DFT results

- wurtzite CdSe (No. 186), Fe at an interstitial site: r²SCAN+rVV10 Bader charge of the Fe atom (defect charge +2) 0.87 e, Bader charge of the Fe atom (defect charge +1) 0.59 e